DFT results

Ca2Ni4AlSi3 (P-4m2, #115), neutral H in an interstitial position (H_i), 30 atoms per supercell, pure elements as reference; hybrid DFT (HSE06) (remark: doubtful: it includes the strain energy of another functional's geometry); formation energy: -0.2 eV
Mo2RhPt (Pmm2, #25), neutral Pt-site vacancy (V_Pt), 32 atoms per supercell, pure elements as reference; DFT (r2SCAN); formation energy: 3.7 eV
VPd2NiGe2 (P-4m2), neutral Pd-on-V antisite, 24-atom cell, from the pure elements; r2SCAN+rVV10 (remark: doubtful: it includes the strain energy of another functional's geometry); formation energy: -1.0 eV
CrAuSe4 (P2/m, #10), neutral Se-site vacancy (V_Se) (next to 2 Cr and 1 Se), 24 atoms per supercell, pure elements as reference; hybrid DFT (HSE06) (remark: doubtful: it includes the strain energy of another functional's geometry); formation energy: 1.3 eV